When a neutral aluminum vacancy (site 2 of 2) in Al3 Sn1 (I4/mmm) (periodic cell with 32 atoms) is calculated with WC (remark: doubtful), the DOS within ~0.4 eV of EF is 0.486 states/eV per atom.
When As1 Na3 Se4 (P4̄2₁c) is calculated with PET-MAD-S 1.6+D3(BJ) (machine-learned potential), the C44 is 8.00 GPa, the νH is 0.306, the aggregate compressional wave velocity VP is 2.985 km/s, the aggregate shear-wave velocity VS is 1.578 km/s and the elastic-constant Debye temperature TD is 182.2 K.
We ran DFT-PBEsol on iridium-site ruthenium in Ir1 Rh2 Sn1 (I4/mmm) (1/8 substitution) (remark: doubtful) and found that its DOS within ~0.4 eV of EF is 0.968 states/eV per atom.
When the (0 1 0) Cd2 Mg1 Te3 surface (Imm2) (13.7 Å thick) is calculated with HSE06@PBE, the ionisation energy is 5.95 eV.